| Compound | System | Method | Remark | Local magnetic moment on the Mg atom in charge state +3, within its PAW sphere [μB] | Local magnetic moment on the Mg atom in charge state +1, within its PAW sphere [μB] |
|---|---|---|---|---|---|
| fluorite CeO2 | magnesium substituting for cerium (MgCe) | DFT (r2SCAN) | the spin is unsure; this charge state isn't settled | 0.00 | 0.00 |